Computed values

Ru(acac)2(CO)2 adsorbed on Al/Ru-terminated RuAl(110), acac: acetylacetonate
functional: rev-vdW-DF2
longest C-C bond length within the adsorbate: 1.51 Å
longest Ru-O bond length within the adsorbate: 2.13 Å
longest C-O bond length within the adsorbate: 1.41 Å
C-H bond length within the adsorbate: 1.20 Å
longest Ru-C bond length within the adsorbate: 2.05 Å

a-In-Zn-O (cation ratio In:Zn = 1:5), O atom (bonded to 4 Zn; 3.67 Å from the defect) at an O vacancy holding one H (charge +1; as H on metal; the missing O was bonded to 1 In and 3 Zn; nearest metals In at 2.0 Å, Zn at 2.1 Å, Zn at 2.3 Å, Zn at 3.1 Å and Zn at 3.2 Å)
functional: r²SCAN
remark: such values missed their lab check; a learned potential made the glass
quadrupole coupling C_Q of ¹⁷O: -2.11 MHz
field-gradient asymmetry η: 0.60

H-covered 4H-SiC(11-20) (bare starting surface, 14.9 H nm⁻²), simulation cell with a 1.07 nm² cross-section parallel to the surface
functional: r2SCAN+rVV10
remark: from a provisional projection
mean ICOHP of the intact back bonds to Si before the modification (surface C bonded to 1 H of the added atoms): -8.61 eV
mean ICOHP of the intact back bonds to Si after the modification (surface C bonded to 1 H of the added atoms): -7.24 eV

Si2W (space group I4/mmm), P_i migration, along the migration path, P displaces a host Si atom and occupies its site
functional: RPBE on rescaled r2SCAN geometries
remark: not checked against measurements; reaching this path from the most stable site may cost more
migration barrier for diffusion in three dimensions (without zero-point energy): 1.15 eV
migration barrier for diffusion in three dimensions (with zero-point energy from r2SCAN): 1.14 eV

a-Ga-Zn-O (cation ratio Ga:Zn = 1:1), O atom (neighbours Ga at 1.80 Å (which has 4 O), Ga at 1.84 Å (4 O), Zn at 1.96 Å (4 O)), undefected host, quenched structure no. 5, broadening width 1 eV, energies corrected to reproduce the experimental peak in ZnO
functional: LAK with a full core hole on r2SCAN geometries
remark: such values missed their lab check; a learned potential made the glass
onset of the O K-edge absorption (where the cross-section reaches 0.25 Mb): 532.57 eV
centroid of the O K-edge absorption (over 528 to 548 eV): 538.98 eV
peak energy of the O K-edge absorption (1st of 2 peaks): 535.3 eV
peak energy of the O K-edge absorption (2nd of 2 peaks): 540.2 eV

F on O's site in amorphous In-Ga-Zn oxide (In:Ga:Zn = 1:3:2), mean over sites, Fermi level at the conduction band minimum, against ½F2 and ½O2
functional: HISS
remark: a learned potential made the glass; not checked against measurements
formation energy (charge +1): 0.15 eV

zinc-blende InP (space group F-43m), C on P's site next to a vacancy of P, charge +1, spin 1/2, about Cs symmetry, nucleus: In with 4 P at 2.55 to 2.60 Å, 8.4 Å from the atom with the most spin, mean of 2 alike
functional: HSE06
remark: this charge is never the stable one; rough, as it's sensitive to the k-mesh; the isotropic part lacks core polarization
isotropic ¹¹⁵In hyperfine coupling a: 32.9 MHz
axial ¹¹⁵In hyperfine coupling b (A∥ = a + 2b): 1.65 MHz

O vacancy near the interface of orthorhombic HfO2(100) on amorphous Al2O3, 2.1 Å inside o-HfO2 from interface #2, site with 3 Hf neighbours
functional: HSE06
remark: one site in one model; a metastable level; this method missed its lab check
vertical level above valence band of orthorhombic HfO2 (charge 0 to -1): 6.09 eV
relaxation energy after the vertical transition (charge 0 to -1): 0.71 eV
vertical level above valence band of orthorhombic HfO2 (charge -1 to 0): 4.41 eV
relaxation energy after the vertical transition (charge -1 to 0): 0.97 eV
mass-weighted displacement ΔQ between the charge states (0/-1): 3.2 amu^½ Å

bixbyite In2O3, substitutional Li on the In site (Li_In), C2-symmetric In site, q = +1, 1 unpaired electron(s), no free-carrier scattering, 1×10²⁰ cm⁻³
functional: HSE06 (partly with r2SCAN force constants) + T-matrix and Boltzmann transport
remark: the same calculation in r2SCAN missed its lab check on dopants that give free carriers; the defect's scattering is probably a little low; leaves out scattering by the defect's spin or reorientation; rough, as an atom is too loosely held to be harmonic
lattice thermal conductivity at 300 K (with only the defect's force-constant change): 9.17 W/(m K)

anatase cell of 16 TiO2 units with 1 La and 1 V occupying Ti positions, energetically preferred among sampled configurations, mechanically free, P1 structure, axes a ≤ b of the anatase parent cell
functional: LDA
remark: the same calculation in r2SCAN+rVV10 missed its lab check; the cell is polar, so this may be a frozen ferroelectric's response
soft-mode frequency along a: 62 cm-1
soft-mode frequency along b: 275 cm-1
soft-mode frequency along c: 319 cm-1
soft-mode share of the ionic permittivity along a: 0.54
soft-mode share of the ionic permittivity along b: 0.19
soft-mode share of the ionic permittivity along c: 0.15

bare SnO2(110) in the rutile structure, ordered monolayer of the sulfonic acid C6H6O3S (R-SO3H → RSO3* + H*, R = phenyl, H* on a surface anion)
functional: r2SCAN+rVV10 on rev-vdW-DF2 geometries
remark: not checked against measurements; sensitive to the slab's thickness; a small difference, which magnifies errors; at one density or more, not every molecule is bonded to the surface
reaction energy per added molecule (on going from 3.11 to 4.66 per nm², negative if favourable): -1.1 eV

α-Al2O3 (surface orientation (1-102), no adsorbates), ordered monolayer of the phosphonic acid C12H27O3P (R-PO(OH)2 → RPO3H* + H*, R = dodecyl, H* on a surface anion), areal density 2.74 nm⁻², 2-molecule supercell
functional: r2SCAN+rVV10 on rev-vdW-DF2 geometries
remark: this kind of calculation missed its lab check; such changes were mostly too negative; protons moved, so the layer isn't quite the equation's product
change in work function on coating (the step in the vacuum level, with no band bending): -0.16 eV